Simulation summary

gaseous AlMe3(OMe2)⁺, doublet, cation of: (dimethyl ether)trimethylaluminium | ωB97X-D3(BJ) | largest C-Al-O angle 109 degrees